Rb₂AgNbSe₄(013) surface (#70); r²SCAN+rVV10; γ_surf: 0.27 J m-2
HfMoN₂(101̄3) surface (#194); r²SCAN; E_vac − EF: 3.54 eV
Sc4Te3 (Cmmm); r²SCAN; crystallographic density Dx: 4.98 g cm⁻³; formation energy with respect to competing phases: 189 meV per atom; E_coh per atom: 4.25 eV per atom; total DOS at the Fermi energy: 0.28 per eV per atom
ScTi₂N₃ (#164); r²SCAN; bulk elastic modulus: 266 GPa
SrCu2O4 (P4/mnc); r²SCAN; atomic volume: 14.0 Å³/atom
CeSiBO5 (P31); r²SCAN (remark: the magnetic order is undecided); magnetic moment: 0.12 μB/atom
Ca₃Pd₄P₄ (#71); r²SCAN; calculated band gap: 0.00 eV
ErBiCl₆ (#5); HSE06 (remark: 4f levels left out); calculated lowest direct bandgap: 5.09 eV
CuMg₂GaS₄ (#121); DD-r²SCANH with spin-orbit coupling; calculated band gap: 3.49 eV
PbCu₃O₆ (#12); r²SCAN (remark: the magnetic order is undecided); magnetic moment: 0.00 μB/atom
tetragonal strontium nickel tungstate; r²SCAN+U; surface oxygen vacancy formation energy: 3.93 eV
Mn3Ga2O8 (C2/m); r²SCAN+U+rVV10 (remark: the magnetic order is undecided); magnetic moment: 0.85 μB/atom